[r2SCAN] antiperovskite Sr3SnO (space group #221), ε_biax = +2.4% in the (001) plane, all other strains zero: min. optical phonon freq. at Γ (imag. as negative) = 73.61 cm⁻¹
[r2SCAN+D3(BJ)-ATM+SOC] Be5CdTe6 (space group #157) (remark: doubtful): average electron effective mass = 0.38 mₑ